At the r²SCAN+rVV10 level, CuCsCl$_2$F (Fmmm) shows a magnetization M of 0.0 Bohr magnetons per atom. At the r²SCAN level, calcium manganese hafnium nitride (CaMnHf$_2$N$_4$) (Cmcm) shows a magnetization M of 0.0 Bohr magnetons per atom. At the r²SCAN level, K3MnRh3S8 (R-3m) shows a magnetization M of 0.0 Bohr magnetons per atom. At the r²SCAN+U level, monoclinic NaCo₂F₆ (C2/m, No. 12) shows a magnetization M of 0.8 Bohr magnetons per atom. According to r²SCAN, K$_2$EuWO$_8$P (Ibca) has a magnetization M of 0.5 Bohr magnetons per atom. At the r²SCAN level, Y16Ru5In14 (P2/m) shows a magnetization M of 0.0 Bohr magnetons per atom. At the r²SCAN level, actinium neptunium nitride (AcNpN$_3$) (R$\bar{3}$c) shows a magnetization M of 0.0 Bohr magnetons per atom. According to r²SCAN+rVV10, lithium yttrium neptunium telluride (Li$_3$Y$_3$NpTe$_8$) (R$\bar{3}$m) has a magnetization M of 0.0 Bohr magnetons per atom. According to r²SCAN, Ta$_6$Mo$_5$Fe intermetallic (Immm) has a magnetization M of 0.0 Bohr magnetons per atom. At the r²SCAN level, Co$_2$TiSn intermetallic (P6$_3$/mmc) shows a magnetization M of 0.5 Bohr magnetons per atom. As measured, Co2TiSn (full Heusler, Fm-3m) has a saturation moment per atom of 0.49 μB. At the r²SCAN+U level, silver copper plutonium oxide (Ag$_2$CuPuO$_6$) (C2/m) shows a magnetization M of 0.1 Bohr magnetons per atom. According to r²SCAN+rVV10, uranium zirconium selenide (U$_2$ZrSe$_6$) (C2/m) has a magnetization M of 0.4 Bohr magnetons per atom. At the r²SCAN+U level, Co$_5$Ba$_5$O$_{13}$Cl (C2/m) shows a magnetization M of 0.0 Bohr magnetons per atom. At the r²SCAN level, manganese palladium telluride (MnPd$_4$Te) (C2/m) shows a magnetization M of 0.0 Bohr magnetons per atom. According to r²SCAN+U, MnAlO(PO4) (P21/c) has a magnetization M of 0.0 Bohr magnetons per atom. According to r²SCAN, Ti$_5$Sb$_3$N (P6$_3$/mcm) has a magnetization M of 0.1 Bohr magnetons per atom.